First-principles data

* cubic diamond (carbon), Ni at a substitutional site, charge -2, spin 1, about C3v symmetry, nucleus: Ni with 4 C at 1.77 to 1.78 Å, part of the defect and with the most spin: r2SCAN on HSE06 geometries (remark: transition-metal guests' couplings missed their lab check; the orbital term is left out, and may be large) axial nickel-61 hyperfine coupling constant b (convention A∥ = a + 2b) 23.9 MHz
* extra Ir atom in amorphous SiOₓ with x = 1.75, charge +1, mean over cells' lowest sites: r²SCAN (remark: this method missed its lab check; the glass is a bond-switching model) dNN of Ir 2.20 Å
* amorphous In-Ga-Zn-O (In:Ga:Zn = 1:4:1), O atom (neighbours Ga at 1.83 Å (which has 4 O), Ga at 1.92 Å (5 O), Ga at 1.94 Å (5 O)), defect-free, quenched sample 3, 1 eV broadening, energy scale calibrated to ZnO's measured peak: r2SCAN with a full core hole (remark: not checked against measurements; a learned potential made the glass) maximum cross-section σ_max of the 1st of 4 O K-edge absorption peaks 1.31 Mb, O K-edge XAS peak cross-section (peak 2 of 4) 0.76 Mb, O K-edge XAS peak height (absolute cross section, 3rd of 4 peaks) 0.55 Mb, O K-edge NEXAFS peak height (absolute cross section, 4th of 4 peaks) 0.53 Mb
* 2H-molybdenum(IV) selenide, Bi-on-Mo substitution: HSE06 (remark: not converged with the cell's size; this method missed its lab check on levels) zero-phonon transition energy for electron capture by the q = 0 defect 0.92 eV, E_rel (e⁻ capture at q = 0) 0.03 eV, PL peak position for radiative electron capture by the 0 charge state 0.89 eV, emission FWHM at 300 K for electron capture in charge state 0 0.09 eV
* alpha-quartz silicon dioxide, O vacancy defect neighboring a Sn-on-Si substitution, in its lowest form at each charge: DD-r2SCAN (remark: the supercell may bias an open shell's anisotropy; not checked against measurements) min eig(Pij), elastic dipole tensor, q = -1, EF − E_VBM = 0 (positive for expansion) -2.6 eV, middle principal elastic dipole moment at charge -1, Fermi level at VBM (sign convention: positive expands the crystal) 3.4 eV, maximum principal elastic dipole, charge -1, EF − E_VBM = 0 (positive for expansion) 7.0 eV
* F-terminated amorphous HfO2 (6.7 F nm⁻²), surface Hf atom (bonded to 3 O and 3 F, and to C of the adsorbate; 2.7 Å below the adsorbate-free surface's top heavy atom) beside intact adsorbed CO, coverage 0.84 per nm²: PBEsol ΔSCF on r2SCAN+rVV10 geometries (remark: its lab check passed, but had no case like this; one small patch, and a learned potential made the glass; the surface is metastable, as it has a lower form; less sure for a transition metal in a compound) Hf 4f7/2 core-level shift with respect to the substrate line 0.73 eV
* reaction N2H4* → 2 NH2* on Ru(10-15) precovered with 1.2 dmbd per nm², 1.69 nm² cell, dmbd: 2,3-dimethylbutadiene: r2SCAN+rVV10//rev-vdW-DF2 (remark: the same calculation in rev-vdW-DF2 missed its lab check on clean surfaces' barriers; the clean surface's cell may differ in width) transition-state energy relative to that on the clean surface, both referenced to the gas phase 0.34 eV
* atomic Al adsorbed on Al-terminated Al3Ti(110) precovered with 17.1 Al per nm², 1.4 nm² cell: rev-vdW-DF2 (remark: this method missed its lab check on clean surfaces; the surface itself rearranges; the layer rearranges into a higher form than its reference, and a lower one may exist) formation energy referenced to solid Al 0.24 eV, change in E_ads with respect to the pristine surface (positive = less strongly bound) 0.21 eV